formula & symmetry & theory & states at the Fermi level [per eV per atom] \\
\hline
monoclinic Ag2CuInF6 & P21/c, no. 14 & r2SCAN & 0.27 \\